Calculated properties

crystal, space group, case, functional, remark, result
Y10In3Sn3, "P-62m, No. 189", -, r2SCAN meta-GGA, -, density of states within about 0.4 eV of the Fermi level 0.719 states/eV per atom
MgAl2B6, -, "(10-10)-oriented slab, about 14 Å thick ({11-20} on the underlying hexagonal axes)", SG4, doubtful, work function 5.02 eV
Ca5MnSe6, C2/m, "Br substituting for Se (site 2 of 2), 1 in 18", r2SCAN meta-GGA, -, lattice constant a 7.169 Å; lattice constant b 12.44 Å; lattice constant c 7.165 Å; mean distance from the doped site to its 6 nearest neighbours 3.071 Å; change in volume per atom -0.013 %
Ca3MnGa3Ge2, -, "(10-10)-oriented slab, about 12 Å thick (on the ordered crystal's own axes), with Sr for the outermost Ca", HSE06 hybrid DFT, -, density of states within about 0.2 eV of the Fermi level 0.296 states/eV per atom; spin polarisation near the Fermi level -16.30 %; largest spin moment on one atom 4.195 μB
Hf3ZrC4, "P4/mmm, No. 123", "Nb incorporated on the Hf sublattice (site 1 of 2), 1 in 12", HSE06 hybrid DFT, -, density of states within about 0.4 eV of the Fermi level 0.111 states/eV per atom
Cu2AlBSe4, "I-4, No. 82", "(100) surface plane, 8.1 Å film", HSE06 hybrid DFT, "doubtful: the cells may differ in a second way, such as a distortion that only some of them made, so their differences needn't come from the stated change", electron affinity 3.84 eV
LaYP2, "R-3m, No. 166", "Se incorporated on the P sublattice, 25% Se", WC, -, density of states within about 0.4 eV of the Fermi level 0.259 states/eV per atom
CsZnAs, "C2/m, No. 12", "(010) surface plane, 6.3 Å film", HSE06 hybrid DFT, -, ionization energy 3.93 eV